Q: What does TASK give for PbGe4 (space group R-3m)?
A: The density of states within about 0.2 eV of the Fermi level is 0.261 states/eV per atom.

Q: What does HSEsol give for trigonal AgLaO₈SSe (space group P3m1) (biaxially strained by +1.2% in the (0001) plane)?
A: The theoretical smallest direct gap is 4.859 eV.

Task: estimate the r²SCAN result for MnZrO3 (space group R3c) (+0.75% biaxial strain in the (0001) plane).
Answer: volume 12 Å³ per atom

Task: estimate the DFT-LDA result for hexagonal Fe₃GeSn₂ (space group P6/mmm) (120° magnetically ordered state).
Answer: net magnetic moment 0.0 μB per atom

Task: estimate the DFT-LDA result for monoclinic AlCu₂InO₄ (space group P2/m) (pressure: 4.5 GPa).
Answer: volume 11 Å³ per atom

Q: What does HSE give for orthorhombic CdCu₂Se₂SiTe₂ (space group Fmm2) ((100) plane strained biaxially by -2.25%, remaining dimensions unchanged)?
A: The theoretical band gap is 1.3 eV.

Q: What does PBEsol+DMFT give for monoclinic Co₂Mg₃Y₄ (space group P2/m) (ε_[100] = -1.5%, uniaxial)?
A: The largest lasting moment of a d shell in the paramagnet is 0.208 μB, the largest instantaneous moment of a d shell is 1.410 μB and the mass enhancement of the quasiparticles is 1.150.

Task: estimate the r²SCAN+D3(BJ) result for monoclinic C₄H₉NO₄Se (space group Pc).
Answer: volume 10 Å³ per atom

Task: estimate the r²SCAN result for trigonal CrMo₂N₄Nb (space group P3m1) (ordered P3m1 structure with 4% unlike-atom pairs).
Answer: density 8.367 g/cm³, mean distance to the nearest neighbour 2.140 Å, lattice constant a 2.844 Å and lattice constant c 22.26 Å

Task: estimate the HSE03 result for triclinic Ag₃BrCl₂Te₆ (space group P1) (pressure: 6 GPa).
Answer: theoretical band gap 0.0 eV

Task: estimate the HSE result for tetragonal Cu₂O₂Sr (space group I4₁/amd) (ε_[110] = +0.75%, uniaxial).
Answer: mean transverse strain -0.304 %

Q: What does DFT-LDA give for LiAgSiSSe2 (space group P21) (remark: doubtful: it includes the strain energy of another functional's geometry)?
A: The formation energy is -0.6 eV per atom.

Task: estimate the SCAN+rVV10 result for trigonal AgGaS₂ (space group P3m1) (ε_[11-20] = +3%, uniaxial).
Answer: energy relative to the unstrained cell 2.663 meV/atom and uniaxial stress, positive in tension 1.846 GPa

Task: estimate the r²SCAN result for hexagonal CoPu₂ (space group P-62m) (biaxially strained by +3.6% in the (0001) plane) (remark: doubtful: it relaxed to a cell whose proportions differ from the given one's by over 8%).
Answer: density of states within about 0.2 eV of the Fermi level 2.234 states/eV per atom, spin polarisation near the Fermi level 64.84 %, largest spin moment on one atom 5.050 μB, energy relative to the unstrained cell 5.025 meV/atom and mean in-plane stress, positive in tension 0.833 GPa

Task: estimate the AK13 result for orthorhombic AlAsO₄ (space group Cmcm).
Answer: mean electronic relative permittivity 3.002 and long-wavelength refractive index (mean over directions) 1.732
Experimentally, AlAsO4 (trigonal, P3121) has a refractive index of 1.596 (at 589.6 nm).

Q: What does MS-PBEl give for monoclinic Bi₄Sb₂Se₉ (space group Cm)?
A: The theoretical band gap is 0.3 eV.

Q: What does GGA-PBEsol give for orthorhombic GeSiTe₂Y₄ (space group Cmmm)?
A: The formation energy is -1.1 eV per atom.

Q: What does GGA-PBEsol give for CaFe2Si2 (space group I4/mmm) (-3% uniaxial strain along [001], other dimensions held)?
A: The net magnetic moment is 0.2 μB per atom.

Task: estimate the r²SCAN+SOC result for ScTa5 (space group Cmmm) (at 1 GPa).
Answer: density of states within about 0.2 eV of the Fermi level 1.245 states/eV per atom and enthalpy relative to the Cm structure -79.77 meV/atom

Q: What does PET-OMat-S (machine-learned potential) give for Ta3Nb2Ru3 (space group Cmmm)?
A: The bulk modulus is 224 GPa.

Task: estimate the optB88-vdW result for rhombohedral Mg₂SSe₃Zn₂ (space group R3m).
Answer: hole mass (harmonic mean over directions) 0.418 m_e

Q: What does GGA-PBEsol give for Zn2GeSn3O6 (space group Cm)?
A: The hole mass (harmonic mean over directions) is 1.793 m_e.

Q: What does SevenNet-0 (machine-learned potential) give for monoclinic CdGa₄P₄Se (space group Cm)?
A: The formation energy is -0.4 eV per atom.

Q: What does HSE06+D3(BJ) give for tetragonal O₂Se (space group P4₂/mnm) (remark: doubtful: it includes the strain energy of another functional's geometry)?
A: The energy relative to the P1 structure is 477.6 meV/atom.